Co9PtAl5Te2 [I4mm] | r2SCAN (remark: the magnetic order is undecided) | total magnetic moment per atom: 0.47 μ_B/atom